{"compound": "Mg2ZnSi3N6", "space_group": "Cm, #8", "method": "PBE+D3(BJ)", "compression modulus [GPa]": 165}